compound, symmetry, system, theory, remark, formation enthalpy [eV]
monoclinic ordered Cd0.6Hg0.4Te, "Cm, No. 8", "V_Te⁰ center (next to 3 Cd and 1 Hg), 30-atom cell, from the pure elements", DFT (LDA), doubtful: it includes the strain energy of another functional's geometry, 2.31
tetragonal Ti2WAl, "P4/mmm, No. 123", "W_Ti⁰ center, 32-atom cell, from the pure elements", DFT (PBEsol), -, 0.51
Ti3CoS6, R-3, "neutral Ti vacancy (site 1 of 2), 30-atom cell, from the pure elements", MACE-MPA-0 (machine-learned potential), -, 4.78
tetragonal ThAsS, "P4/nmm, No. 129", "C_i⁰ center, 24-atom cell, from the pure elements", DFT (r2SCAN), doubtful, 2.85
CaH2O2-II, -, "V_O⁰ center (4-fold site), 40-atom cell, from the pure elements", r²SCAN+D3(BJ), doubtful: it includes the strain energy of another functional's geometry, 4.19
monoclinic WP2, "C2/m, No. 12", "Cu_i⁰ center, 36-atom cell, P-rich", mBEEF, doubtful: it includes the strain energy of another functional's geometry, 2.12
cubic Rh3Bi2S2, "I213, No. 199", "H_i⁰ center, 28-atom cell, from the pure elements", r²SCAN+D3(BJ)-ATM, -, 0.41
tetragonal ZrCoPt2, "P4/mmm, No. 123", "V_Co⁰ center, 32-atom cell, from the pure elements", DFT (PBEsol), -, 1.09
Mg2AgGa8, P4/mmm, "neutral Ag-on-Ga antisite (site 2 of 3), 33-atom cell, from the pure elements", DFT (PBEsol), -, -0.17
tetragonal TaPd6Te, "P4/mmm, No. 123", "Pd_Te⁰ center, 32-atom cell, from the pure elements", hybrid DFT (HSE06), doubtful: it includes the strain energy of another functional's geometry, 0.52
tetragonal HfPd9Bi2, "P4/mmm, No. 123", "N_i⁰ center, 24-atom cell, from the pure elements", r²SCAN+rVV10, doubtful: it includes the strain energy of another functional's geometry, 0.89
rhombohedral Cd3Zn4Se7, "R3, No. 146", "V_Se⁰ center (next to 2 Cd and 2 Zn), 28-atom cell, from the pure elements", DFT (PBEsol), -, 2.78